Y3SbTe2 (space group Immm) by r²SCAN+rVV10 -> imaginary dielectric function ε$_{2}$ (interband only) at 0.5 eV 10, imaginary dielectric function ε$_{2}$ (interband only) at 0.75 eV 4.4, imaginary dielectric function ε$_{2}$ (interband only) at 1 eV 1.8, imaginary dielectric function ε$_{2}$ (interband only) at 1.25 eV 1.3, imaginary dielectric function ε$_{2}$ (interband only) at 1.5 eV 1.3, imaginary dielectric function ε$_{2}$ (interband only) at 2 eV 3.2
Li4MgCd3 (space group P-4m2) by r2SCAN -> imaginary dielectric function ε$_{2}$ (interband only) at 3 eV 16, imaginary dielectric function ε$_{2}$ (interband only) at 5 eV 2.0
SrPdAgAs$_{2}$ (space group P4/nmm, no. 129) by r2SCAN -> imaginary dielectric function ε$_{2}$ (interband only) at 0.5 eV 47, imaginary dielectric function ε$_{2}$ (interband only) at 0.75 eV 31, imaginary dielectric function ε$_{2}$ (interband only) at 1 eV 36, imaginary dielectric function ε$_{2}$ (interband only) at 1.25 eV 25, imaginary dielectric function ε$_{2}$ (interband only) at 1.5 eV 17, imaginary dielectric function ε$_{2}$ (interband only) at 2 eV 6.6
CaRh$_{4}$Sb$_{2}$ (space group P4$_{2}$/mnm, no. 136) by r2SCAN -> imaginary dielectric function ε$_{2}$ (interband only) at 3 eV 11, imaginary dielectric function ε$_{2}$ (interband only) at 5 eV 5.6
Y2Ag4Al3 (space group Fmmm) by r2SCAN -> imaginary dielectric function ε$_{2}$ (interband only) at 3 eV 12, imaginary dielectric function ε$_{2}$ (interband only) at 5 eV 7.1
YbRhB$_{4}$ (space group Pbam, no. 55) by r2SCAN -> imaginary dielectric function ε$_{2}$ (interband only) at 3 eV 14, imaginary dielectric function ε$_{2}$ (interband only) at 5 eV 6.9
Y$_{3}$AuSe$_{2}$ (space group Immm, no. 71) by r²SCAN+rVV10 -> imaginary dielectric function ε$_{2}$ (interband only) at 3 eV 4.9, imaginary dielectric function ε$_{2}$ (interband only) at 5 eV 5.3
ThCr2Si2-type SrCo$_{2}$P$_{2}$ by r2SCAN -> imaginary dielectric function ε$_{2}$ (interband only) at 0.5 eV 25, imaginary dielectric function ε$_{2}$ (interband only) at 0.75 eV 25, imaginary dielectric function ε$_{2}$ (interband only) at 1 eV 15, imaginary dielectric function ε$_{2}$ (interband only) at 1.25 eV 18, imaginary dielectric function ε$_{2}$ (interband only) at 1.5 eV 13, imaginary dielectric function ε$_{2}$ (interband only) at 2 eV 9.7
Y$_{3}$Mg$_{3}$IrCuAu (space group P-6, no. 174) by r2SCAN -> imaginary dielectric function ε$_{2}$ (interband only) at 3 eV 9.4, imaginary dielectric function ε$_{2}$ (interband only) at 5 eV 4.7
MgAg$_{2}$Al (space group Fm-3m, no. 225) by r2SCAN -> imaginary dielectric function ε$_{2}$ (interband only) at 3 eV 13, imaginary dielectric function ε$_{2}$ (interband only) at 5 eV 2.3
Ni$_{2}$Si$_{3}$ (space group P6$_{3}$/mmc, no. 194) by r2SCAN -> imaginary dielectric function ε$_{2}$ (interband only) at 3 eV 20, imaginary dielectric function ε$_{2}$ (interband only) at 5 eV 13
ScMg$_{3}$Cu$_{8}$ (space group R3m, no. 160) by r2SCAN -> imaginary dielectric function ε$_{2}$ (interband only) at 0.5 eV 126, imaginary dielectric function ε$_{2}$ (interband only) at 0.75 eV 50, imaginary dielectric function ε$_{2}$ (interband only) at 1 eV 38, imaginary dielectric function ε$_{2}$ (interband only) at 1.25 eV 26, imaginary dielectric function ε$_{2}$ (interband only) at 1.5 eV 16, imaginary dielectric function ε$_{2}$ (interband only) at 2 eV 13